First-principles data

At the r2SCAN+rVV10 level, the etch step (*Si)2SiBr2 + HBr(g) → (*Si)SiBr3 + *SiH (HBr breaking the Si-Si back bond; once the site has reacted with 1 HBr) on Si(100)-(2×1), with one Br on each dimer atom (1.18 nm² cell) (remark: includes the strain of a crowded layer) shows a zero-point correction to the activation barrier from the adsorbed state of -0.03 eV, a ZPVE correction to the saddle-point energy relative to isolated reactants of -0.01 eV, a zero-point vibrational energy correction to the adsorption energy before reaction of 0.02 eV and a ZPVE correction to ΔE_rxn (product relative to separated reactants) of 0.08 eV.